Within r2SCAN+U, monoclinic LiMoF4 (space group P21/c) is found to have a net spin moment of 0.00 μB per atom.

Within DFT (r2SCAN), tetragonal Sr2LaAg (space group P4mm) is found to have a net spin moment of 0.17 μB per atom.

ScCoGa (space group P63/mmc) was studied in DFT (r2SCAN), where its net spin moment equals 0.00 μB per atom.

Within r2SCAN+rVV10, monoclinic NaTlCuCl6 (space group C2) is found to have a net spin moment of 0.00 μB per atom.

cubic NiTiF6 (space group Fm-3m) was studied in r2SCAN+U, where its net spin moment equals 0.00 μB per atom.

Within DFT (r2SCAN), MgMnRu2 (space group P4/mmm) is found to have a net spin moment of 0.00 μB per atom.

Within DFT (r2SCAN), AcAlNpO6 (space group P312) is found to have a net spin moment of 0.11 μB per atom.

tetragonal CaFe4Ge6 (space group I-42m) was studied in DFT (r2SCAN), where its net spin moment equals 0.00 μB per atom.

Within DFT (r2SCAN), YMgCrS4 (space group Imma) is found to have a net spin moment of 0.00 μB per atom.

rhombohedral uranium(III) nitride (space group R-3m) was studied in DFT (r2SCAN), where its net spin moment equals 0.00 μB per atom.

orthorhombic CoHPO3·H2O (space group Pca21) was studied in r2SCAN+U+rVV10, where its net spin moment equals 0.00 μB per atom.

monoclinic Ti6NbIn3 (space group P21/m) was studied in DFT (r2SCAN), where its net spin moment equals 0.24 μB per atom.